Calculated properties

Formula  Space group  Case  Theory  Remark  Result
ScCuBaTe2Se  Cmcm  chromium substitutional on scandium (Cr_Sc)  DD-RSH-CAM  -  transition level above valence band (0/-1) 0.31 eV; transition level below conduction band (0/-1) 0.91 eV
PtS(100) (P4_2/mmc)/Sb2TeSe2(0001) (R3m) interface  -  -  r2SCAN+rVV10 with HSE06 band edges  this method missed its lab check  valence offset (film less substrate) 0.22 eV
Ag2La5Sb  I4/mcm  121Sb Mössbauer spectroscopy  DFT (r2SCAN)  -  isomer shift against InSb (Sb) 1.40 mm/s; quadrupole coupling (Sb) 4.20 mm/s; field gradient Vzz (Sb) -9.57 ×10²¹ V/m²; field gradient's asymmetry (Sb) 0.00
AuCoSrP  P4/nmm  -  DFT (r2SCAN)  -  field gradient Vzz (P) 0.18 ×10²¹ V/m²